formula & functional & remark & thermochemical threshold energy at 0 K [eV] \\
\hline
reaction SiOClBr(g) + e⁻ → SiClBr(g) + O⁻(g) & r²SCAN-D4//ωB97X-D3(BJ) & not checked against measurements & 4.12 \\
the gas-phase dissociative ionization e⁻ + CHFI2 → CHI2⁺ + F + 2 e⁻ & r²SCAN-D4//ωB97X-D3(BJ) & - & 12.12 \\
gas-phase ion-pair formation e⁻ + IrMe(CO)2 → IrMe(CO)⁻ + CO⁺ + e⁻ & r²SCAN-D4//ωB97X-D3(BJ) & not checked against measurements & 14.05 \\
dissociative ionization of gaseous SiF(NH$_2$) into Si(NH$_2$) + F⁺ + 2 e⁻ by electron impact & PBE0-D3(BJ)//ωB97X-D3(BJ) & not checked against measurements & 23.54 \\